Na₂LiCuO₂ (space group P4₂/mnm) | r2SCAN meta-GGA | electric field gradient (EFG) V_zz at sodium nuclei -0.74 ×10²¹ V/m² | asymmetry parameter of the electric field gradient at Na 0.00 | magnitude of C_Q(Na) 1.87 MHz | max. NQR freq. (Na) 0.936 MHz | electric field gradient (EFG) V_zz at lithium nuclei -0.67 ×10²¹ V/m² | asymmetry parameter of the electric field gradient at Li 0.11